Computed values

- B20 RuSi, Co_{i} center: HSE06 distance from the Co atom to its nearest neighbour, Si (charge +1) 2.06 Å, distance from the Co atom to its nearest neighbour, Si (charge 0) 2.06 Å, distance from the Co atom to its nearest neighbour, Si (charge -2) 2.06 Å
- GeSi3 [P-4m2, No. 115], Co_{i} center, chemically ordered alloy: r²SCAN distance from the Co atom to its nearest neighbour, Si (charge +1) 2.41 Å
- 3C-SiC [F-43m, No. 216], Co_{i} center: HSE06 distance from the Co atom to its nearest neighbour, Si (charge +2) 2.10 Å, distance from the Co atom to its nearest neighbour, C (charge +1) 1.81 Å, distance from the Co atom to its nearest neighbour, C (charge 0) 1.92 Å, distance from the Co atom to its nearest neighbour, C (charge -1) 1.99 Å
- zinc-blende GeSi, Co_{i} center: DD-RSH-CAM (remark: this charge state isn't settled) distance from the Co atom to its nearest neighbour, Si (charge +1) 2.43 Å